Q: What does GGA-PBEsol give for the (11-20) face of MAX-phase Zr2GaC (film thickness 8.2 Å)?
A: The surface energy σ is 2.16 J m-2.